Computed values

A surface W atom (bonded to 10 W, and to 3 C and N of the adsorbate; level with the adsorbate-free surface's top heavy atom) beside intact adsorbed benzotriazole on clean (110) surface of tungsten (coverage 0.88 per nm²) was studied in r2SCAN on r2SCAN+rVV10 geometries, where its Bader charge of W (ground state) equals 0.33 e and its Bader charge of W (with the core hole, counting its charge) equals -0.23 e.